Compound	Space group	System	Theory	Remark	Result
trigonal potassium sodium tantalum oxide (K₂NaTa₃O₉)	P3̄m1	-	DFT (PBEsol)	-	formation energy from the elements -2.72 eV/atom
tetragonal Fe-Al compound Fe₂Al	I4/mmm	-	r2SCAN meta-GGA	doubtful: it relaxed to a cell whose proportions differ from the given one's by over 8%	N(E) within ~0.4 eV of EF 0.476 states/eV per atom; spin polarisation of the electronic states near the Fermi level -30.95 %; maximum site-projected spin moment 2.627 μ_B
L12 Pt₃In	-	-	PET-OMAD-S (machine-learned potential)	-	formation energy from the elements -0.37 eV/atom
rhombohedral chromium ruthenium silicide (CrRu₂Si)	R3̄m	-	SevenNet-l3i5 (machine-learned potential)	-	atomic volume 13.0 Å³ per atom
tetragonal cesium strontium hydride (Cs₂SrH₄)	I4/mmm	-	r2SCAN meta-GGA	-	total (electronic + ionic) dielectric constant 10.2
monoclinic tin chloride (SnCl₃)	C2/m	external pressure of 2 GPa	HSEsol	doubtful: the cells may differ in a second way, such as a distortion that only some of them made, so their differences needn't come from the stated change	calculated Eg 3.45 eV
Cu2In4SbPSe4	C222	on the lattice of Cu2In4SbPTe4	DFT (PBEsol)	without LO-TO splitting	highest phonon wavenumber at q = 0 (without LO–TO splitting) 250 cm-1
rhombohedral LaF₂I	R3̄m	-	DFT-LDA	-	calculated lowest direct bandgap 2.932 eV
MoNiAl2	Fm-3m	+1% biaxial strain in the (001) plane	DFT (PBEsol)	-	calculated Eg 0.00 eV
cubic copper aluminum silicide (Cu₂AlSi)	Fm3̄m	-	r2SCAN meta-GGA	doubtful	N(E) within ~0.2 eV of EF 0.456 states/eV per atom; average Fermi velocity 9.379 10⁵ m/s
orthorhombic CsTlTiCl₅Br	Imm2	-	DFT (PBEsol)	-	mean high-frequency relative permittivity 4.041; n∞ (orientational average) 2.010
SrMgCuZn	R3m	-	HSE06 hybrid DFT	-	calculated Eg 0.00 eV